DFT results

## ferroelectric lithium tantalate (R3c, #161)
r2SCAN results
formation enthalpy: -2.95 eV/atom
expt.: formation enthalpy = -1419.2 kJ/mol (hexagonal, 298 K)